Computed values

Crystal; Case; Functional; Remark; EB(O 1s) (adsorbate-free surface E_vac = 0, calibrated to one experimental line) [eV]; O 1s chemical shift referenced to the substrate's own O 1s line [eV]
(001)-oriented monoclinic HfO₂ after surface hydroxylation (7.6 × 10¹⁴ OH/cm² in bridging sites); "surface O atom (bonded to Hf, and to C of the adsorbate; 0.9 Å above the adsorbate-free surface's top heavy atom) beside intact adsorbed CO2, surface coverage 0.95 nm⁻²"; HSE06 ΔSCF on r2SCAN+rVV10 geometries; "its lab check passed, but had no case like this; a bond of the surface opens"; 536.56; 1.25
hydroxylated wurtzite-phase ZnO(101̄0) carrying 3.0 terminal and 3.0 bridging OH with 3.0 co-adsorbed H₂O per nm²; "surface O atom (bonded to Zn, and to Ti of the adsorbate; 0.1 Å above the adsorbate-free surface's top heavy atom) beside the adsorbed product of the step O-H* + Ti(OiPr)4 → O-Ti(OiPr)3* + iPrOH, surface coverage 0.75 nm⁻²"; PBEsol ΔSCF on r2SCAN+rVV10 geometries; "its lab check passed, but had no case like this; the product may have lower forms"; 534.62; -0.43